First-principles data

Compound	Space group	System	Method	Remark	Result
3C-SiC	-	gadolinium-on-carbon substitution (GdC), net charge +3, off-centre Gd in the optimised geometry	r2SCAN	-	on-site force constant of Gd along the softest direction 8.4 eV/Å²; on-site force constant of Gd along the intermediate principal axis 20.0 eV/Å²; maximum principal value of the onsite force-constant tensor Φ_ii of the gadolinium atom 31.7 eV/Å²
quartz (SiO2)	P3221, trigonal	vacancy–fluorine complex (VSi–FO), charge -3, atom: O with 1 Si at 1.54 Å, 1.8 Å from the defect	HSE06 ΔSCF on r²SCAN geometries	such values missed their lab check; an unsure alignment	O 1s binding energy shift with respect to the pristine bulk -6.31 eV